Calculated properties

We ran r2SCAN+SOC on the Nb₂Ta₂HfC₅(001) surface (C2/m) (10.0 Å thin film) and found that its work function is 3.75 eV. When Zn₂RhTi₃ (P4mm) is calculated with HSE12s+SOC, the calculated band gap is 0.00 eV. We ran DFT-PBEsol on Co substituting for Ir in IrSn2 (Fm-3m) (1 in 8) and found that its density of states within about 0.4 eV of the Fermi level is 0.466 states/eV per atom. When the NiRu(112̄0) surface (P3m1) (6.6 Å thin film) is calculated with DFT-PBEsol, the density of states within about 0.2 eV of the Fermi level is 1.773 states/eV per atom.